{"compound": "Ir", "space_group": "Fm-3m", "system": "free-standing 0.68 nm thick (110) film, 5 atomic layers, with 9.5 O atoms/nm² adsorbed in an ordered layer on the top face", "method": "RPBE on rescaled r²SCAN geometries", "remark": "not checked against measurements", "adsorption energy per O atom (against ½ O2, negative if bound, without zero-point energy) [eV]": -1.66}